PBE0-D3(BJ) gives the gas-phase reaction Ba(iPr-amd)2 → Ba(iPr-amd) + iPr-amd (iPr-amd: N,N'-diisopropylacetamidinato) a d_min(Ba-N) to the leaving ligand in the reactant of 2.605 angstrom, a r_max(Ba–N), leaving ligand, reactant of 2.642 angstrom, a Σ(Wiberg-Mayer bond orders) to the leaving ligand of 0.36, a Bader charge of the leaving ligand in the reactant of -0.79 e and a non-ZPE-corrected dissociation energy to fragments in their unrelaxed geometries of 412 kJ/mol.
PBE0-D3(BJ) predicts that the gas-phase reaction Ba(nacnac)2 → Ba(nacnac) + nacnac (nacnac: N,N'-dimethyl-2,4-pentanediiminato) has a d_min(Ba-N) to the leaving ligand in the reactant of 2.589 angstrom, a r_max(Ba–N), leaving ligand, reactant of 2.664 angstrom, a Σ(Wiberg-Mayer bond orders) to the leaving ligand of 0.30, a Bader charge of the leaving ligand in the reactant of -0.79 e and a non-ZPE-corrected dissociation energy to fragments in their unrelaxed geometries of 406 kJ/mol.